* amorphous InGaZnO₄, Zn atom (bonded to 4 O; 2.98 Å from the defect) at an O vacancy (charge 0; the missing O was bonded to 1 In and 2 Ga; nearest metals Ga at 1.6 Å, Ga at 1.8 Å, In at 2.3 Å, Zn at 2.9 Å and Zn at 3.0 Å): HSE06 on r²SCAN geometries (remark: such values missed their lab check; a learned potential made the glass) zinc-67 quadrupolar coupling C_Q -25.3 MHz